Q: What does rev-vdW-DF2 give for N2H4* dissociation to 2 NH2* on Ir(211) (remark: not checked against measurements)?
A: The ΔE of reaction with adsorbates at infinite separation is -2.42 eV.

Q: What does LAK + Landauer transport give for Ni-for-Si substitution at the (111) twin boundary of MnP-structure NiSi (0.88 at/nm² of solute) (remark: the same calculation in r2SCAN missed its lab check on pure metals' clean boundaries; may not be converged)?
A: The solute-induced increase in specific grain boundary resistance is -0.040 fΩ m², the resistance–area product (RA) is 1.58 fΩ m², the 1 − T̄ (T̄ = mean electron transmission probability) is 49.0 % and the Landauer conductance divided by cross-sectional area is 0.3097 ×10¹⁵ S/m².

Q: What does r²SCAN+rVV10//rev-vdW-DF2 give for cyclo[CH(SiH3)CHCHCHCH] on Ni-terminated δ-Ni2Si(100) (axes b < a < c) (remark: the same calculation in rev-vdW-DF2 missed its lab check on binding energies)?
A: The ΔG of adsorption at 200 °C and a pressure of 10 Pa, harmonic adsorbate model is -2.01 eV, the ΔG of adsorption at 300 °C and a pressure of 10 Pa, harmonic adsorbate model is -1.69 eV and the ΔG of adsorption at 400 °C and a pressure of 10 Pa, harmonic adsorbate model is -1.38 eV.

Q: What does r²SCAN+rVV10 on rescaled PBEsol geometries give for the [1-11] step on the (110) surface of Ta in Im-3m (one atomic layer in height, derived from (6 5 -1) without reconstruction, steps separated by terraces of width 14.7 Å) (remark: run without spin, though a magnetic state lies lower; such dipoles came out smaller than the few measured ones)?
A: The step-edge dipole p_step per unit cell along the step (positive if the work function drops) is 0.406 D.

Task: estimate the r²SCAN+rVV10//rev-vdW-DF2 result for the elementary step NH2N* + * → NHN* + H* on Mo(321) (remark: not checked against measurements).
Answer: ΔE of reaction with adsorbates at infinite separation -0.58 eV

Task: estimate the transition-state theory on rev-vdW-DF2//r²SCAN+rVV10 result for the reaction pyridine → C5H4N* + H* (by C-H scission) on O-covered TiN(111) (1 ML O in the sites the next N layer would occupy), 1/3 of the O carrying H (0.93 nm² slab cell, gas phase at 10 Pa) (remark: this method missed its lab check on sticking probabilities; from a constrained structure, not a true saddle; with estimated vibrations).
Answer: E_a(from adsorbed state, 250 °C) in the Arrhenius rate law 3.62 eV, log k (base 10, k in s⁻¹) for the surface reaction from the adsorbed state at 250 °C -22.5, base-10 logarithm of the reverse rate coefficient in s⁻¹ at 250 °C -4.9 and base-10 logarithm of the reactive sticking coefficient, 250 °C -32.3

Task: estimate the PBE0-D3(BJ)//ωB97X-D3(BJ) result for the reaction RhHCl(g) + e⁻ → RhCl⁺(g) + H⁻(g) + e⁻ (remark: not checked against measurements).
Answer: thermochemical onset at 0 K 10.78 eV

Q: What does r²SCAN give for an O atom (bonded to 2 In and 1 Ga; 3.04 Å from the defect) at an O vacancy holding one H (charge -1; as H on metal; the missing O was bonded to 2 In and 2 Zn; nearest metals Zn at 2.0 Å, In at 2.3 Å, In at 2.4 Å, Ga at 2.5 Å and Zn at 2.6 Å) in non-crystalline In–Ga–Zn oxide with [In]:[Ga]:[Zn] = 3:1:1 (remark: such values missed their lab check; a learned potential made the glass; it may ionize in a larger cell; metals trap two of the electrons, and in HSE06 such forms are almost never as stable as charge +1)?
A: The ¹⁷O quadrupole coupling C_Q (eQV_zz/h) is 3.26 MHz and the electric field gradient asymmetry parameter is 0.55.

Q: What does transition-state theory on rev-vdW-DF2//r²SCAN+rVV10 give for HfCl4 adsorbed on 4H-SiC(0001) slab with every top-layer silicon atom terminated by one hydrogen atom (0.98 nm² slab cell, gas phase at 10 Pa) (remark: not checked against measurements; on the hexagonally stacked one of this polytype's two terraces)?
A: The log10 of the equilibrium site occupancy (fraction of sites) by the intact molecule at 250 °C, neglecting reactions is -10.1.

Q: What does scalar-relativistic r²SCAN give for an isolated pair of neutral F and Cd atoms (lowest electronic state found, spin-unrestricted)?
A: The 2M_S at R = 0.2 Å is 1, the 2M_S at R = 0.25 Å is 3, the 2M_S at R = 0.3 Å is 3, the 2M_S at R = 0.35 Å is 1, the 2M_S at R = 0.4 Å is 1 and the 2M_S at R = 0.45 Å is 1.

Task: estimate the ωB97X-D3(BJ) result for gaseous TaCl4(O2CH)⁺ (doublet, cation of: tetrachloro(formato)tantalum).
Answer: most positive spin population of an individual chlorine atom from Hirshfeld analysis 0.56 and Hirshfeld spin population on the formato ligand 0.00

Q: What does HSE06 on r²SCAN geometries give for substitutional Si_(1−x)N_x (Fd-3m, x = 3.12%, [N] = 1.5×10²¹ cm⁻³) (non-SOC calculation, ordered array of charge-neutral dopants, undoped r2SCAN cell parameters, dopant point group 3m) (remark: not checked against measurements; another form is close in energy, and other methods may prefer it)?
A: The CBM weight on N is 5.6 % and the minority-spin CBM minus majority-spin CBM is -0.285 eV.

Q: What does RPBE//rev-vdW-DF2 give for SiCl2F2* → SiCl2F* + F* on the Si-terminated CoSi2(111) surface (remark: the reactant is unbound in this method, so this means little)?
A: The intrinsic activation energy of the surface step, from the adsorbed reactant is 1.36 eV.

Q: What does ωB97M-V//r²SCAN+rVV10 give for the reaction SiH2I2 → SiH2I* + I* on amorphous Si3N4 film surface with NH2 and NH site densities of 4.3 and 4.3 nm⁻², respectively (surface cell area 1.16 nm²) (remark: r2SCAN+rVV10 missed its lab check on barriers; its edge-sharing tetrahedra may be unusually reactive; one patch of a glass that a learned potential made; the adsorbed molecule has a nearly broken bond; the slab has a lower form)?
A: The activation barrier from the adsorbed state is 0.99 eV.

Task: estimate the PBEsol result for tetragonal P42/nmc ZrO2 with Gd substituting 6.25% of the cation sites and charge-compensating vacancies on 1.56% of the O sites (on a (111) polar-phase template at 0% epitaxial strain, in its own energetically favored orientation, one Zr30Gd2O63 quasirandom configuration) (remark: not checked against measurements).
Answer: mean electronic dielectric constant 5.51

Task: estimate the HSE06 (partly with r²SCAN force constants) + T-matrix and Boltzmann transport result for a vacancy on the Ga sublattice of alpha-Ga2O3 in R-3c (direction-averaged, defect charge -3, carrier-phonon scattering not included) (remark: the same calculation in r2SCAN missed its lab check on dopants that give free carriers; the defect's scattering is probably a little low; the change in the bonds probably reaches beyond the atoms calculated; a lower structure may have been missed; this charge state may not be the stable one).
Answer: defect concentration at which κ_latt(300 K) is 10% below its defect-free value 3.9e+19 cm^-3 and defect concentration at which κ_latt(300 K) is 50% below its defect-free value 6.5e+20 cm^-3